Task: estimate the v2-sregTM result for Ag₂Pt₃Zn (P4/mmm).
Answer: density of states within about 0.2 eV of the Fermi level 0.394 states/eV per atom

Task: estimate the DFT-LDA result for MnSeF (P3m1) ([112̄0], [11̄00] shear strain component = +2.25%).
Answer: density of states within about 0.2 eV of the Fermi level 0.440 states/eV per atom, mean Fermi velocity 2.640 10⁵ m/s, spin polarisation near the Fermi level 64.09 %, largest spin moment on one atom 3.821 μB, energy relative to the unstrained cell 0.645 meV/atom and shear stress 0.561 GPa

Q: What does r2SCAN-L give for Nb₂AuC (R3̄m)?
A: The density of states within about 0.2 eV of the Fermi level is 0.529 states/eV per atom and the mean Fermi velocity is 4.525 10⁵ m/s.

Task: estimate the r2SCAN meta-GGA result for Cu₅Ge (R32) (under biaxial strain of +0.8% in the (0001) plane).
Answer: density of states within about 0.2 eV of the Fermi level 0.284 states/eV per atom, energy relative to the unstrained cell 1.359 meV/atom and mean in-plane stress, positive in tension 2.093 GPa